Q: What does r2SCAN, against HSE06's band edges give for Cu on Zn's site in Sr2ZnS3 (Pnma)?
A: The defect's donor level, below the conduction-band bottom is 2.94 eV, the defect's acceptor level, above the valence-band top is 1.12 eV and the defect's deepest level, from the nearer band edge is 1.12 eV.

Q: What does r2SCAN, against HSE06's band edges give for interstitial Ni (Ni_i) in Zn3BeS4 (zinc beryllium sulfide) (R3m)?
A: The defect's donor level, below the conduction-band bottom is 2.36 eV, the defect's acceptor level, above the valence-band top is 3.55 eV and the defect's deepest level, from the nearer band edge is 1.47 eV.

Q: What does r2SCAN, against HSE06's band edges give for a Fe-on-Lu substitution (Fe_Lu) in orthorhombic lutetium molybdate?
A: The defect's donor level, below the conduction-band bottom is 4.37 eV, the defect's acceptor level, above the valence-band top is 4.02 eV and the defect's deepest level, from the nearer band edge is 1.46 eV.

Task: estimate the r2SCAN, against HSE06's band edges result for interstitial Co in Mg2GeO4 (Fd-3m).
Answer: defect's donor level, below the conduction-band bottom 1.64 eV, defect's acceptor level, above the valence-band top 4.80 eV and defect's deepest level, from the nearer band edge 2.56 eV

Task: estimate the r2SCAN+rVV10, against HSE06's band edges result for a Nb-on-Te substitution (Nb_Te) in Ga7Te10 (gallium telluride) (R32).
Answer: defect's donor level, below the conduction-band bottom 0.84 eV, defect's acceptor level, above the valence-band top 0.74 eV and defect's deepest level, from the nearer band edge 0.74 eV

Task: estimate the r2SCAN, against HSE06's band edges result for Cr on Bi's site in Bi14O20(SO4) (Cm).
Answer: defect's donor level, below the conduction-band bottom 1.59 eV, defect's acceptor level, above the valence-band top 3.29 eV and defect's deepest level, from the nearer band edge 1.84 eV

Task: estimate the r2SCAN+rVV10, against HSE06's band edges result for Te at a substitutional site (Te_C) in rhombohedral C60 polymer (carbon).
Answer: defect's donor level, below the conduction-band bottom 0.60 eV and defect's deepest level, from the nearer band edge 0.60 eV

Task: estimate the r2SCAN+rVV10, against HSE06's band edges result for interstitial Ni in monoclinic GaTe (C2/m).
Answer: defect's donor level, below the conduction-band bottom 1.65 eV, defect's acceptor level, above the valence-band top 1.47 eV and defect's deepest level, from the nearer band edge 0.21 eV

Q: What does r2SCAN, against HSE06's band edges give for a Cr-on-Si substitution (Cr_Si) in zinc orthosilicate-IV?
A: The defect's donor level, below the conduction-band bottom is 2.22 eV and the defect's deepest level, from the nearer band edge is 2.22 eV.

Q: What does a hydrogen-like model (on r2SCAN+rVV10's band mass) give for interstitial Zn in AgIn2AsS2 (I-4m2) (remark: a hydrogen-like estimate)?
A: The defect's donor level, below the conduction-band bottom is 0.01 eV and the defect's deepest level, from the nearer band edge is 0.04 eV.

Task: estimate the r2SCAN+rVV10, against HSE06's band edges result for interstitial Mg (Mg_i) in As2Te2S (R-3m) (remark: relaxed again to a volume 8% larger than its try's).
Answer: defect's donor level, below the conduction-band bottom 0.43 eV and defect's deepest level, from the nearer band edge 0.43 eV

Task: estimate the r2SCAN, against HSE06's band edges result for an Ag-on-Mg substitution (Ag_Mg) in MgBeSn2P4 (magnesium beryllium tin phosphide) (I-4).
Answer: defect's donor level, below the conduction-band bottom 1.66 eV, defect's acceptor level, above the valence-band top 0.60 eV, defect's deepest level, from the nearer band edge 0.60 eV, peak of the defect's emission 1.13 eV and defect's classical barrier to capture 2.31 eV